Computed values

| crystal | system | theory | remark | smallest-magnitude principal value of the ¹⁷O hyperfine tensor [MHz] | intermediate-magnitude principal value of the ¹⁷O hyperfine tensor [MHz] | largest-magnitude principal value of the ¹⁷O hyperfine tensor [MHz] | core-polarization contribution to the ¹⁷O isotropic hyperfine coupling constant [MHz] |
|---|---|---|---|---|---|---|---|
| alpha-Al2O3 | defect pair of a Hf atom occupying an Al lattice site and a native O interstitial (Hf_Al–O_i), charge +2, spin 1/2, about C1 symmetry, nucleus: O with 4 Al at 1.88 to 2.08 Å and 1 O at 2.16 Å, 2.16 Å from the atom with the most spin | HSE06 hybrid DFT | - | 1.23 | 1.69 | -124 | 35.1 |
| monoclinic HfO2 | defect pair of a Ba atom occupying a Hf lattice site and a Ti atom occupying a Hf lattice site (Ba_Hf–Ti_Hf), charge -1, spin 1/2, about C1 symmetry, nucleus: O with 1 O at 2.04 Å and 3 Hf at 2.11 to 2.23 Å, with the most spin | HSE06 hybrid DFT | this charge is never the stable one | 22.1 | 23.3 | -269 | 83.6 |